Computed values

| Crystal | Symmetry | System | Theory | Remark | Result | experimental value |
|---|---|---|---|---|---|---|
| ordered HgS<sub>0.75</sub>Te<sub>0.25</sub> | Amm2, orthorhombic | - | LDA | - | ΔH<sub>f</sub> -0.2 eV per atom | - |
| AgNiY<sub>2</sub> | Amm2, orthorhombic | sheared by +6.75% between the [001] and [100] axes | HSE06 | - | near-Fermi-level density of states (DOS, window half-width ≈ 0.2 eV) 0.526 states/eV per atom; average electron speed at the Fermi level 4.778 10⁵ m/s; strain energy 8.240 meV atom⁻¹; shear stress 1.707 GPa | - |
| CuNiIr | I4mm, tetragonal | - | SevenNet-0 (machine-learned potential) | - | B<sub>0</sub> 264 GPa | - |
| ZnAu<sub>5</sub>Ba | I-4m2, tetragonal | - | PBEsol | - | theoretical density 14.22 g/cm3; mean nearest-neighbour distance 2.812 Å; lattice parameter along the a axis 7.199 Å; c-axis lattice parameter 5.353 Å; average nearest-neighbor distance at the 12-coordinate Ba site 3.257 Å | - |
| Zn<sub>5</sub>RhCa | P4/mmm, tetragonal | - | PBEsol | without LO-TO splitting | maximum zone-center phonon frequency (no LO-TO splitting) 246 1/cm | - |
| InTi<sub>2</sub>N MAX phase | - | - | MACE-MPA-0 (machine-learned potential) | - | lowest optical-branch frequency at the BZ center (negative for an imaginary mode) 63.85 1/cm | - |
| SiC | C2/m | - | LDA | - | lowest optical-branch frequency at the BZ center (negative for an imaginary mode) 215.9 1/cm | - |
| LuLiC | F-43m, cubic | - | PET-OMAD-S+D3(BJ) (machine-learned potential) | - | lowest optical-branch frequency at the BZ center (negative for an imaginary mode) 423.9 1/cm; mean phonon thermal conductivity κ<sub>ph</sub> at a temperature of 300 K 22.07 W/m-K; Tr(κ<sub>L</sub>)/3 at 300 K with zero isotopic mass variance 22.14 W/m-K | - |
| MgLi2SnSe4 | I-4 | - | r²SCAN50 | - | calculated VBM–CBM gap 5.4 eV | MgLi2SnSe4 (orthorhombic): band gap 2.62 eV |
| GaKSe<sub>2</sub> | C2/c, monoclinic | (001) plane strained biaxially by +2.4%, remaining dimensions unchanged | r2SCAN | - | lowest optical-branch frequency at the BZ center (negative for an imaginary mode) 25.75 1/cm; average high-frequency dielectric constant 4.049; n<sub>avg</sub> (long-wavelength limit, mean over directions) 2.012 | - |
| Ti4S7O | P1 | - | HSE06 | - | calculated VBM–CBM gap 0.4 eV | - |
| VHf<sub>3</sub>C<sub>2</sub>N<sub>2</sub> | P4mm, tetragonal | - | SCAN | doubtful: the run may have ended in a false, metastable or unconverged electronic or spin state | volume per atom 11 Å3/atom | - |
| Ni<sub>2</sub>Sc<sub>2</sub>Si | Immm, orthorhombic | -0.75% (001) biaxial strain | SevenNet-l3i5 (machine-learned potential) | - | strain energy 1.325 meV atom⁻¹; average in-plane normal stress (+ tensile, − compressive) -1.846 GPa | - |
| AgCuGa2Se4 | I-42m | - | vdW-DF-cx | - | ΔH<sub>f</sub> -0.4 eV per atom | - |
| CdAl4Sb4Se | R3m | - | optB88-vdW | doubtful: it includes the strain energy of another functional's geometry | ΔH<sub>f</sub> -0.3 eV per atom | - |
| ordered AgAlS0.5Te0.5Se | No. 5 | -0.5% biaxial strain in the (001) plane | PBEsol | without LO-TO splitting | maximum zone-center phonon frequency (no LO-TO splitting) 409 1/cm | - |
| K2CdSnS3Se | Cm | - | vdW-DF3-opt1 | - | volume per atom 28 Å3/atom | - |
| HgPtCl6 | C2/m | +3% uniaxial strain along [001], other dimensions held | r²SCAN+D3(BJ) | - | lowest optical-branch frequency at the BZ center (negative for an imaginary mode) 39.33 1/cm | - |
| Rb2KTeH | No. 123 | - | SG4 | - | volume per atom 33 Å3/atom | - |
| MoMgSrBaO<sub>6</sub> | F-43m, cubic | external pressure of 20 GPa | AM05 | - | volume per atom 11 Å3/atom | - |
| TaNb2Cu6In3 | Cmmm | - | PBEsol | - | ΔH<sub>f</sub> 0.1 eV per atom | - |
| HfZr4TiSn2 | C2/m | - | PET-OMat-S (machine-learned potential) | - | Hill shear modulus 29.02 GPa; isotropic Young's modulus in the Voigt–Reuss–Hill (VRH) scheme 79.27 GPa; highest zone-center phonon frequency of the computed cell 198.8 1/cm; formation energy referenced to the I4/mmm phases of Zr<sub>5</sub>TiSn<sub>2</sub> and Hf<sub>5</sub>TiSn<sub>2</sub> 1.531 meV atom⁻¹; Voigt-Reuss-Hill Poisson ratio ν<sub>VRH</sub> 0.366; longitudinal sound velocity v<sub>l</sub> (polycrystalline) 4.152 km/s | - |
| RbMgBi | P4/nmm | - | PBEsol+D3 | - | ΔH<sub>f</sub> -0.5 eV per atom | - |
| CS<sub>14</sub> | R-3m, rhombohedral | external pressure of 1.5 GPa | HSE06+D3 | - | calculated direct band gap 3.546 eV | - |